Calculated properties

compound & symmetry & system & functional & remark & result \\
\hline
clean TiO$_{2}$-terminated tetragonal SrTiO$_{3}$(001) surface after substitution of 5.0 O nm⁻² by 2 F each & - & 1.21 nm² supercell & r2SCAN+rVV10 & a rebuilt layer, which a real surface needn't reach; the slab may be too thin & vacuum level shift relative to the unmodified surface, referenced to the electrostatic potential deep in the slab 0.68 eV \\
free-standing TiO$_{2}$(001) thin film (rutile, P42/mnm, 10 cation layers) & - & p(2×2), both faces with 4 O replaced by 2 F apiece, per 84 Å² cell & r2SCAN+rVV10 & not checked against measurements; the k-mesh can miss a band edge & E$_{ea}$ relative to the bulk conduction-band edge (mean of both sides) 6.42 eV \\
TiSi$_{2}$ & No. 63 & vacancy-mediated Cr diffusion, on the Ti site, paired with a V_Ti, axes a < c < b & PBEsol on r2SCAN geometries & not checked against measurements; an upper bound; activation energies built on it missed their lab check & E$_{m}$ along [001] 4.67 eV; upper limit of the migration energy within the (010) plane 5.41 eV; upper-bound activation energy for migration in three dimensions 6.59 eV; E$_{saddle}$,max (solute hops) − E$_{min}$ (solute–vacancy pair) 3.48 eV \\
m-phase HfO$_{2}$(001) on an amorphous SiO$_{2}$ layer & - & O atom (bonded to 1 Si at 1.60 Å and 2 Hf at 2.24 to 2.27 Å; 3.6 Å from the defect's centre; at the interface) at interstitial H (charge +1; 3.3 Å into the amorphous SiO2 from the interface) in a stack & HSE06 & one small model of the interface & ground-state intrinsic atomic orbital charge q$_{IAO}$ of O -0.88 e \\
a-InGaZnO$_{4}$ & - & In atom (bonded to 5 O; to 6 O without the defect; 2.81 Å from the defect) at an O vacancy with one H 2.6 Å away (charge -1; as H on metal; the missing O was bonded to 1 In, 1 Ga and 1 Zn; the metals nearest to the vacant site are In at 1.5 Å, Ga at 1.6 Å, Ga at 2.6 Å, Ga at 3.5 Å and Ga at 3.6 Å) & LAK on r2SCAN geometries & such values missed their lab check, which had only other elements; a learned potential made the glass; the structure isn't a minimum in HSE06; metals trap two of the electrons, and in HSE06 such forms are almost never as stable as charge +1 & ¹¹⁵In nuclear quadrupole coupling constant (C_Q) 309 MHz \\
6-layer stack of BN in Ab Ca Ab Ca Ab Bc stacking & - & stacking order: bottom → top, anions: uppercase & HSE06 on r2SCAN+rVV10 geometries & not checked against measurements & fraction of the CBM state localized on layer 5 from the bottom 36 %; fraction of the CBM state localized on layer 6 from the bottom 31 % \\
MoF$_{6}$* + H* → MoF$_{5}$* + HF* on Mo/Si-terminated tetragonal MoSi$_{2}$(110) & - & - & RPBE//rev-vdW-DF2 & this method puts whole depositions too far uphill & reaction energy E$_{rxn}$, non-interacting separate adsorbates -0.52 eV \\
normal Si–N bond at the polar-face nitrided SiO$_{2}$/4H-SiC interfaces & - & 0.3 Å into the amorphous SiO2 from interface 1, the Si face, (0001), of 4H-SiC against nitrided SiO2, total charge 0, reaction: Si-N + HF → Si-F + H-N & r2SCAN & one path at one site in one model; an end point may not be fully relaxed; more than one step, with one saddle converged; not checked against measurements & energy at the top of the minimum-energy path relative to the unreacted neutral site and isolated HF 1.68 eV \\
adsorbate-free Pt(111) surface & - & ordered monolayer of the carboxylic acid C12H24O2 (R-COOH → RCOO* + ½ H2, R = undecyl), areal density 5 nm⁻², 1-molecule supercell & rev-vdW-DF2 & this kind of calculation missed its lab check; such changes were mostly too negative & work function difference (coated minus uncoated) -2.15 eV \\
the gas-phase dissociative ionization e⁻ + SiMe3(CF3) → SiMe2(CF3)⁺ + CH3 + 2 e⁻ & - & - & CCSD(T)//ωB97X-D3(BJ) & not checked against measurements & thermodynamic threshold (T = 0 K) 11.33 eV \\
Ru2Al3 & I4/mmm & Li on Al's site, the lowest of the inequivalent sites, rich limits set by the pure elements or spontaneous vacancies, ignoring other compounds & r2SCAN & not checked against measurements & Li impurity formation energy in the Ru-rich limit, referenced to bulk Li 0.38 eV; Li impurity formation energy in the Al-rich limit, referenced to bulk Li 1.65 eV \\
second intermediate in the aqueous cleavage of the Si-O bond of Si(OH)3-OB(OH)3⁻ (a cluster model of borosilicate glass) by HF with HCl & - & 3 further explicit waters, etchant at 1 mol/L, its parts already together, associative path; at this point: adduct & ωB97M-V/SMD//B3LYP-D4 & - & Wiberg bond index of the Si–O bond to the leaving group 0.73; IAO charge on the central Si atom 1.92 e; IAO partial charge of the leaving oxygen atom -0.90 e; WBI of the newly formed Si–F bond 0.51 \\
amorphous In-Ga oxide (In:Ga = 2:1) & - & O atom (bonded to 2 In and 1 Ga; 3.00 Å from the defect) at interstitial H (charge -1; as H on metal; nearest metals In at 1.8 Å, In at 2.0 Å, Ga at 2.7 Å, In at 3.5 Å and In at 3.6 Å) & HSE06 on r2SCAN geometries & such values missed their lab check; a learned potential made the glass; usually not the lowest form at this charge; includes a lasting rearrangement of the glass & ¹⁷O quadrupole coupling C_Q (eQV_zz/h) 5.01 MHz \\
bare AlN(10-10) & - & recoil ejection of Al from the surface, kick along the outward normal to the Al atom, which has 4 Al-N bonds to the surface and lies 0.76 Å below the highest atom, 0.93 nm² cell at 0 K & r2SCAN & on a coarse k-mesh that may miss the band edges & computed slab band gap before the recoil 3.16 eV \\
bare Rh(111) & - & band of the W-Cl stretch of Cl bonded to Rh and W (mixed with the Rh-Cl stretch of Cl bonded to Rh and W; one mode per cell) at the reacting site after the step WCl5 → WCl4* + Cl*, 1.0 nm² cell & PBEsol & not checked against measurements; the product may have lower forms & out-of-plane IR intensity per cell 0.3 km/mol \\
TiN(111) with a complete NH monolayer at the would-be N positions & - & surface Ti atom (bonded to 5 N, and to O of the adsorbate; 1.1 Å below the adsorbate-free surface's top heavy atom; one of 3 alike) beside reacted CO2 (turned into CHNO2 (with NH from the slab, on Ti)), at a coverage of 1.08/nm² & r2SCAN on r2SCAN+rVV10 geometries & an idealized termination; other products may be lower & Q$_{Bader}$ of Ti (ground state) 1.93 e; Bader charge on Ti in the core-hole state, including the charge of the hole 1.56 e \\
bare monoclinic HfO2(-111) & - & Cl atom (bonded to 2 Hf of the surface) of reacted SOCl2 (split into ClOS (on Hf and O) and Cl (on Hf)), coverage 0.76 per nm² & r2SCAN ΔSCF on r2SCAN+rVV10 geometries & its lab check passed, but had no case like this; other products may be lower & BE(Cl 2p3/2) relative to E$_{vac}$ of the surface prior to adsorption (single-line experimental calibration) 203.58 eV \\
InP (F-43m) with Ca replacing 1.56% of the In atoms (3.1×10²⁰ cm⁻³) & - & neutral dopants in a periodic supercell, lattice constants fixed at the undoped r2SCAN+rVV10 values, without SOC & r2SCAN & the same calculation in HSE06 missed its lab check & rigid-band blue shift of the absorption edge of the undoped host at the same hole density 0.214 eV; hole optical mass from rigid-band filling of the pure host to the same carrier concentration 0.496 m_0; bare plasma frequency ω$_{p}$ of the pristine host under rigid-band p-type doping to the same carrier density 0.923 eV \\
amorphous In-Ga-Zn-O (In:Ga:Zn = 2:3:1) & - & Zn atom (bonded to 4 O; 3.28 Å from the defect) at interstitial H (charge -1; as H on metal; nearest metals Ga at 1.7 Å, In at 1.9 Å, Ga at 2.8 Å, Ga at 3.0 Å and Ga at 3.0 Å) & r2SCAN & not checked against measurements; a learned potential made the glass; usually not the lowest form at this charge; without the cell's charged background, about 0.2 eV higher per unit of positive charge; with the core hole its sign may differ & initial-state chemical shift of the Zn 1s binding energy from its mean in the defect-free film -0.14 eV; Zn 1s binding energy shift without final-state effects, relative to the same atom in the absence of the defect 0.04 eV \\
amorphous In-Zn mixed oxide with a molar In-to-Zn ratio of 1:1 & - & O atom (bonded to 1 In and 3 Zn; 2.90 Å from the defect) at an O vacancy (charge +2; the missing O was bonded to 1 In and 2 Zn; nearest metals Zn at 2.0 Å, In at 2.1 Å, Zn at 2.4 Å, Zn at 3.4 Å and Zn at 3.4 Å) & r2SCAN & such values missed their lab check; a learned potential made the glass; includes a lasting rearrangement of the glass & ¹⁷O quadrupole coupling C_Q (eQV_zz/h) -1.87 MHz; electric-field-gradient (EFG) asymmetry η 0.52 \\
CH$_{3}$CH$_{2}$CH$_{3}$* → CH$_{3}$CH$_{2}$CH$_{2}$* + H*, Al/Cu-terminated θ-CuAl$_{2}$(101) & - & - & optB88-vdW//rev-vdW-DF2 & not checked against measurements & reaction energy E$_{rxn}$, non-interacting separate adsorbates 0.20 eV \\
MoP & No. 187 & indium impurity atoms dissolved, Δμ$_{i}$ ≤ 0 and vacancy E$_{f}$ ≥ 0 as the only bounds on the rich limits, no limits from other compounds & optB86b-vdW on r2SCAN geometries & the same calculation in r2SCAN missed its lab check; this route is in doubt & activation energy for Mo-vacancy-mediated diffusion at equilibrium under Mo-rich conditions, referenced to the most stable site 7.85 eV; Q (V_Mo mechanism, equilibrium, P-rich, from the most stable site) 4.43 eV \\
Si & No. 227 & Na interstitial at the 90° Shockley partial dislocation, Burgers vector 1/6⟨112⟩, line along ⟨110⟩, glide plane (111), core structure: glide set, with the double-period reconstruction, one defect per 15.4 Å of line & r2SCAN & this method missed its lab check & defect–dislocation binding energy for q = +1, positive for attraction 1.33 eV \\
reaction Si(NH$_{2}$)$_{3}$-SiH$_{3}$ + OH⁻ in water that cleaves the Si-Si bond (cluster model of Si-rich nitride) & - & 3 added explicit waters, c(etchant) = 1 mol/L, along the associative path & DLPNO-CCSD(T)/CBS//B3LYP-D4 plus ωB97M-V/SMD solvation & this method missed its lab check & ΔG‡ at 25 °C (maximum rise in G from the reactants or any prior minimum) 62.7 kJ mol⁻¹; log10 of the per-bond transition state theory rate in s⁻¹ at 25 °C in 1 M etchant 1.8 \\